wurtzite-structure ZnO with 25% of its cation sites occupied by Sr, stress-free, one quasi-random Zn36Sr12O48 cell, uniform polarization reversal through the layered hexagonal structure
functional: GGA-PBEsol
remark: not checked against measurements
ferroelectric switching energy barrier: 137.6 meV per formula unit
energy difference between the reversed and initial states at fixed dopant positions: 9.3 meV per formula unit
½ΔP on switching, c-axis component: 72.0 μC cm⁻²

wz-GaN:Zn,Si with 25% Zn and 25% Si as percentages of all cation sites, stress-free, one quasi-random Ga24Zn12Si12N48 cell, uniform polarization reversal through the layered hexagonal structure
functional: r²SCAN
remark: not checked against measurements
ferroelectric switching energy barrier: 500.9 meV per formula unit
energy difference between the reversed and initial states at fixed dopant positions: 10.9 meV per formula unit
½ΔP on switching, c-axis component: 138.0 μC cm⁻²

polar orthorhombic (Pca21) Hf0.5Zr0.5O2 with Mg on 3.12% of the cation sites and compensating vacancies on 1.56% of the O sites, (111) film at 0% biaxial strain, one quasi-random Zr16Hf15MgO63 cell, lowest unconstrained path found for polarization reversal in 32 formula units
functional: r²SCAN
remark: not checked against measurements; its saddle is one of uniform reversal
ferroelectric switching energy barrier: 46.1 meV per formula unit

polar orthorhombic (Pca21) HfO2 with Al on 6.25% of the cation sites and compensating vacancies on 1.56% of the O sites, (001) film at -1% biaxial strain, one quasi-random Hf30Al2O63 cell, uniform polarization reversal with the polar and spacer layers swapping roles
functional: r2SCAN+rVV10
remark: not checked against measurements
ferroelectric switching energy barrier: 62.0 meV per formula unit
energy difference between the reversed and initial states at fixed dopant positions: 27.3 meV per formula unit
½ΔP on switching, c-axis component: 48.4 μC cm⁻²

polar orthorhombic (Pca21) ZrO2 with Ti on 6.25% of the cation sites, (001) film at -1% biaxial strain, one quasi-random Zr30Ti2O64 cell, lowest unconstrained path found for polarization reversal in 32 formula units
functional: LDA
remark: not checked against measurements; the path passes a structure below both polar states
ferroelectric switching energy barrier: 29.7 meV per formula unit

Hf0.5Zr0.5O2:Y (Pca2₁, 6.25% cation-site substitution, 1.56% of O sites vacant for charge balance), (001) film at 0% biaxial strain, one quasi-random Hf15Zr15Y2O63 cell, uniform polarization reversal with oxygen crossing the cation planes, through Pbcm
functional: HSE06 on r2SCAN+rVV10 geometries
remark: not checked against measurements
ferroelectric switching energy barrier: 179.3 meV per formula unit

polar orthorhombic (Pca21) HfO2 with Si on 6.25% of the cation sites, (111) film at +2% biaxial strain, one quasi-random Hf30Si2O64 cell, uniform polarization reversal with the polar and spacer layers swapping roles
functional: GGA-PBEsol
remark: not checked against measurements; the polar phase is strongly distorted; another path to the same state is lower
ferroelectric switching energy barrier: 24.9 meV per formula unit

polar orthorhombic (Pca21) ZrO2 with La on 3.12% of the cation sites and F on 1.56% of the anion sites, stress-free, one quasi-random Zr31LaO63F cell, uniform polarization reversal through the tetragonal structure
functional: LDA
remark: not checked against measurements
ferroelectric switching energy barrier: 35.2 meV per formula unit
energy difference between the reversed and initial states at fixed dopant positions: 1.8 meV per formula unit
½ΔP on switching, c-axis component: 53.6 μC cm⁻²

HfO2:Ni (Pca2₁, 3.12% cation-site substitution, 1.56% of O sites vacant for charge balance), stress-free, one quasi-random Hf31NiO63 cell, uniform polarization reversal with oxygen crossing the cation planes, through Pbcm
functional: HSE06 on r2SCAN+rVV10 geometries
remark: not checked against measurements
ferroelectric switching energy barrier: 193.3 meV per formula unit

polar orthorhombic (Pca21) Hf0.5Zr0.5O2 with Ti on 6.25% of the cation sites, (111) film at -2% biaxial strain, one quasi-random Hf15Zr15Ti2O64 cell, uniform polarization reversal through the tetragonal structure
functional: r²SCAN
remark: not checked against measurements
ferroelectric switching energy barrier: 42.3 meV per formula unit
energy difference between the reversed and initial states at fixed dopant positions: -0.9 meV per formula unit
½ΔP on switching, c-axis component: 55.6 μC cm⁻²

ZrO2:Sc (Pca2₁, 6.25% cation-site substitution, 1.56% of O sites vacant for charge balance), (111) film at +1% biaxial strain, one quasi-random Zr30Sc2O63 cell, uniform polarization reversal with the polar and spacer layers swapping roles
functional: r²SCAN
remark: not checked against measurements
ferroelectric switching energy barrier: 28.1 meV per formula unit
energy difference between the reversed and initial states at fixed dopant positions: 8.8 meV per formula unit
½ΔP on switching, c-axis component: 44.5 μC cm⁻²

ZrO2:Mn (Pca2₁, 3.12% cation-site substitution, 1.56% of O sites vacant for charge balance), stress-free, one quasi-random Zr31MnO63 cell, lowest unconstrained path found for polarization reversal in 32 formula units
functional: r2SCAN+rVV10
remark: not checked against measurements
ferroelectric switching energy barrier: 29.8 meV per formula unit